DFT results

crystal & symmetry & case & functional & remark & result \\
\hline
clean RuAl(110) surface & - & surface Al atom (bonded to 6 Ru and 3 Al, and to C and S of the adsorbate; 0.2 Å below the adsorbate-free surface's top heavy atom) beside reacted thiophene (rearranged), at a coverage of 1.00/nm² & RPBE ΔSCF on r2SCAN+rVV10 geometries & its lab check passed, but had no case like this; other products may be lower & Al 2p3/2 CLS relative to the substrate component 0.52 eV \\
bixbyite diindium trioxide & Ia-3 & nitrogen-for-oxygen substitution (N_{O}), charge +3, spin 1, about C1 symmetry, nucleus: N with 1 O at 1.26 Å and 1 In at 2.32 Å, part of the defect and with the most spin & hybrid DFT (HSE06) & - & ¹⁴N A-tensor eigenvalue of smallest magnitude -15.3 MHz; ¹⁴N principal hyperfine coupling constant (middle by magnitude) 35.9 MHz; largest-magnitude principal value of the ¹⁴N hyperfine tensor 37.8 MHz; core-polarization contribution to the ¹⁴N isotropic hyperfine coupling constant -33.3 MHz \\
a-TiO2 slab with 4.1 surface OH per nm² & - & reaction [C5H13O2Si]* + Ru(tmm)(CO)3 → [C5H13O2Si]Ru(tmm)(CO)2* + CO (Ru(tmm)(CO)3 = tricarbonyl(trimethylenemethane)ruthenium) at a full inhibitor layer of trimethoxy(propyl)silane (bound by Si(nPr)(OMe)3 + H* → SiC5H13O2* + CH4O; 2.0 per nm²), surface cell area 1.46 nm² & r2SCAN+rVV10 & not checked against measurements; one patch of a glass that a learned potential made & final-state energy with products adsorbed, relative to reactants at infinite separation 0.74 eV; reaction energy between isolated reactants and isolated products 0.94 eV \\
clean (-111) surface of monoclinic HfO2 & - & one impact of a neutral 25 eV Ar atom, incident along the normal, on a line that passes 0.80 Å from O 1.2 Å below the top and 1.59 Å from Hf 1.2 Å below the top, slab at 0 K, at the moment of the greatest force on the projectile & PBEsol on r2SCAN geometries & not checked against measurements; one trajectory, not a mean & potential energy referenced to the undisturbed surface and a distant projectile 12.22 eV \\
HfCp(NMe2)3 adsorbed on bare TiN(111), ending in Ti & - & coverage 0.68 per nm², intact & vdW-DF2 & the same calculation in r2SCAN+rVV10 missed its lab check; partly dissociated, with a bond stretched by over 18%; at best metastable, as a reacted form is lower in r2SCAN+rVV10 & E_ads (negative for stable adsorption) -2.16 eV \\
the gas-phase reaction AlH3 + HF → AlH2F + H2 & - & - & r2SCAN-D4//PBE0-D3(BJ) & - & molar enthalpy of reaction, Δ_rH_m, at 298 K -182.0 kJ mol⁻¹ \\
amorphous InGaZnO4 with a low mass density of 5.24 g cm⁻³ & - & Zn atom (bonded to 4 O; 2.52 Å from the defect) at interstitial H (charge -1; as a hydroxyl; nearest metals Ga at 2.5 Å, Zn at 2.5 Å, In at 2.7 Å, Zn at 3.0 Å and In at 3.1 Å) & HSE06 on r2SCAN geometries & such values missed their lab check; a learned potential made the glass; it may ionize in a larger cell; metals trap two of the electrons, and in HSE06 such forms are almost never as stable as charge +1; includes a lasting rearrangement of the glass & nuclear quadrupole coupling constant C_Q of ⁶⁷Zn 26.9 MHz \\
hexagonal GaN (gallium mononitride) & P63mc & wurtzite, (0001)[1-100] shear at a fixed hydrostatic pressure of 4 GPa, other stress components relaxed, stress and strain relative to the hydrostatic state & DFT (r2SCAN) & - & interatomic distance of the most elongated Ga-N neighbor pair at 17.5% applied shear strain 1.968 Å; interatomic distance of the most elongated Ga-N neighbor pair at 21% applied shear strain 1.982 Å; interatomic distance of the most elongated Ga-N neighbor pair at 24.5% applied shear strain 1.997 Å; interatomic distance of the most elongated Ga-N neighbor pair at 28% applied shear strain 2.017 Å; interatomic distance of the most elongated Ga-N neighbor pair at 31.5% applied shear strain 2.047 Å; interatomic distance of the most elongated Ga-N neighbor pair at 33% applied shear strain 2.068 Å \\
cleavage of the Hf–O bond by aqueous OH⁻ in the Hf(OH)3-OHf(OH)3 cluster model of HfO2 & - & no further explicit waters, etchant at 1 mol/L, hydrolysis & ωB97M-V/C-PCM//B3LYP-D4 & this method missed its lab check; the metal has fewer neighbors than in many solids, so may react far more easily than its film; the metal may hold too few waters; with so few waters the separated reactants lie too high, so the etchant seems too reactive; ωB97M-V's barriers on metals are below measured ones; forms with a further bridge, which can be much lower, were left out & overall free-energy barrier ΔG‡ (25 °C, largest climb from the reactants or any earlier minimum) 121.7 kJ mol⁻¹; log10 of the pseudo-first-order Eyring rate constant per bond in s⁻¹ at 25 °C and 1 mol/L etchant -8.5 \\
Ga-substituted rutile TiO2 (8-f.u. supercell, 2 Ga_Ti, 1 oxygen vacancy) & - & coherent epitaxial (101) film on RuO2, most stable of the arrangements tested, P1 structure, in the ideal rutile frame & DFT (LDA) & not checked against measurements; for one orientation of the dopants & cell parameter a 4.569 Å; lattice parameter b 4.431 Å; lattice parameter c 2.960 Å; cell volume per formula unit 29.95 Å^3; max. cell-angle deviation from 90° 1.7 deg \\
methylated a-SiO2 slab modeling SiOCH, bearing 2.8 Si-CH3 groups and 1.4 OH groups per nm² & - & reaction Ru(dmbd)(CO)3 → Ru(dmbd)(CO)2* + CO (Ru(dmbd)(CO)3 = tricarbonyl(2,3-dimethylbutadiene)ruthenium) at a full inhibitor layer of (dimethylamino)trimethylsilane (bound by SiMe3(NMe2) + H* → SiC3H9* + C2H7N; 0.7 per nm²), at a gas pressure of 10 Pa, in a 1.45 nm² simulation cell & transition-state theory on ωB97M-V//r2SCAN+rVV10 & not checked against measurements; a product has no bond to the surface, and might desorb; from a constrained structure, not a true saddle; one patch of a glass that a learned potential made; the slab may have a lower form; with estimated vibrations & base-10 logarithm of the per-site net rate in s⁻¹ at 150 °C, assuming no competing reactions -14.1; base-10 logarithm of the per-site net rate in s⁻¹ at 250 °C, assuming no competing reactions -11.7; base-10 logarithm of the per-site net rate in s⁻¹ at 350 °C, assuming no competing reactions -10.1 \\
the reaction H2O* + O* → 2 OH* on Ru(0001) precovered with 11.8 O per nm² & - & 1.02 nm² cell & optB88-vdW//rev-vdW-DF2 & not checked against measurements; the layer rearranges into a higher form than its reference, and a lower one may exist & reaction energy for separately adsorbed reactants and products 0.43 eV \\